Crystal & Case & Theory & Remark & Result \\
\hline
the gas-phase dissociative ionization e⁻ + Al(C5Me5)Me → AlMe + C5Me5⁺ + 2 e⁻ & - & r²SCAN-D4//ωB97X-D3(BJ) & not checked against measurements & thermochemical threshold energy at 0 K 8.63 eV \\
amorphous SiO$_2$ with 4.1 OH/nm² & reaction O-[C4H12NSi]* + HfI4 → O-HfI3* + [C4H12NSi]I at a full inhibitor layer of bis(dimethylamino)dimethylsilane (bound by SiMe2(NMe2)2 + H* → SiC4H12N* + C2H7N; 2.1 per nm²), in-plane cell area 1.45 nm², pressure of the gas 10 Pa & transition-state theory on ωB97M-V//r²SCAN+rVV10 & not checked against measurements; one patch of a glass that a learned potential made; the slab has a lower form; with estimated vibrations & log10 of the rate constant of the reaction from the adsorbed state in s⁻¹ (250 °C) -5.0 \\
gas-phase reaction In(nPr)3 → InH(nPr)2 + propene & - & r²SCAN-D4//PBE0-D3(BJ) & not checked against measurements & reaction enthalpy at 298 K 92.7 kJ/mol \\
Si-H/NH-terminated β-Si$_3$N$_4$(0001) (6.0 and 6.0 nm⁻², respectively) & reaction Si-H* + HfCl4 → Si-Cl* + HfHCl3, in-plane cell area 1.50 nm², pressure of the gas 10 Pa & transition-state theory on optB88-vdW//r²SCAN+rVV10 & not checked against measurements & Arrhenius activation energy of desorption of the gaseous product (250 °C) 0.62 eV; log10 of the rate constant of desorption of the gaseous product in s⁻¹ (250 °C) 11.5 \\
In-Ga-O in the amorphous phase (In:Ga at. ratio 1:5) & O atom (bonded to 3 Ga; 3.37 Å from the defect) at an O vacancy (charge +2; the missing O was bonded to 3 Ga; nearest metals Ga at 2.0 Å, Ga at 2.1 Å, Ga at 2.5 Å, In at 3.0 Å and Ga at 3.3 Å) & HSE06 on r²SCAN geometries & such values missed their lab check; a learned potential made the glass & quadrupole coupling C_Q of ¹⁷O 4.76 MHz \\
antipolar orthorhombic ZrO$_2$ (space group Pbca) in which yttrium and gallium substitute for 6.25% and 6.25% of the cations, respectively, and 3.12% of the oxygen sites are left empty to compensate & fully relaxed Zr$_{28}$Y$_2$Ga$_2$O$_{62}$ supercell, one special quasi-random structure & HSE06 on r²SCAN+rVV10 geometries & not checked against measurements & energy relative to the polar Pca21 phase 10.3 meV per formula unit \\
Cl in place of one Ru atom 4.2 Å below the Al/Ru-terminated RuAl(110) surface & - & RPBE on rescaled rev-vdW-DF2 geometries & the same calculation in rev-vdW-DF2 missed its lab check on pure metals & substitution energy (Cl taken from gaseous HCl minus ½ H2, Ru returned to solid Ru) 3.85 eV \\
the gas-phase dissociation SiEtCl3⁻ → SiEtCl2 + Cl⁻ & - & ωB97M-V//ωB97X-D3(BJ) & not checked against measurements & dissociation energy at 0 K 1.54 eV \\